DFT results

Within PBEsol+U+V, CrTi₂O₅ [P1̄, triclinic] (element: Ti) is found to have an average linear-response Hubbard U of 5.74 eV, a mean extended Hubbard parameter V for metal–ligand pairs (linear response) of 1.13 eV and a d character of the VBM (PBEsol+U+V) of 72 %.
Within PBEsol+U+V, spinel MnFe₂O₄ [Fd3̄m, cubic] (element: Fe) is found to have an average linear-response Hubbard U of 5.79 eV, a mean extended Hubbard parameter V for metal–ligand pairs (linear response) of 0.88 eV and a d character of the VBM (PBEsol+U+V) of 17 %.
K₂Fe₄O₇ [P3̄1m, trigonal] (element: Fe) was studied in PBEsol+U+V, where its average linear-response Hubbard U equals 6.18 eV, its mean extended Hubbard parameter V for metal–ligand pairs (linear response) equals 1.22 eV and its d character of the VBM (PBEsol+U+V) equals 14 %.